Calculated properties

We ran PBE on Sn3SiO8 in Pmmm (+1% biaxial strain in the (010) plane) and found that its distance from silicon to the furthest atom in its first coordination sphere is 1.966 Å and its strain component in the direction normal to (010) is -0.410 %.
When Sn7Si in Cm (+1.5% biaxial strain in the (001) plane) is calculated with PBEsol, the distance from silicon to the furthest atom in its first coordination sphere is 2.699 Å and the strain component in the direction normal to (001) is -1.220 %.
When GeSi3C3Sn in Pmm2 (-1.5% uniaxial strain along [100]) is calculated with PBE, the distance from silicon to the furthest atom in its first coordination sphere is 1.927 Å and the ⟨ε_⊥⟩ is 0.390 %.
We ran PBEsol on Pt7PdGeSi7 in Pm (+1% biaxial strain in the (001) plane) and found that its distance from silicon to the furthest atom in its first coordination sphere is 2.926 Å and its strain component in the direction normal to (001) is -0.995 %.
When GeSi15 in Amm2 (-1.6% biaxial strain in the (010) plane) is calculated with PBEsol, the distance from silicon to the furthest atom in its first coordination sphere is 2.389 Å and the strain component in the direction normal to (010) is 0.916 %.
When HfTi2SiO8 in C2/m (+1% biaxial strain in the (001) plane) is calculated with PBE, the distance from silicon to the furthest atom in its first coordination sphere is 1.924 Å and the strain component in the direction normal to (001) is -1.077 %.
When Ti4CoNi3Si4 in Pm (-1% biaxial strain in the (001) plane) is calculated with PBE, the distance from silicon to the furthest atom in its first coordination sphere is 2.625 Å and the strain component in the direction normal to (001) is 0.762 %.
We ran PBEsol on GeSi7 in Amm2 (at 3 GPa) and found that its distance from silicon to the furthest atom in its first coordination sphere is 2.365 Å and its volumetric change is -3.042 %.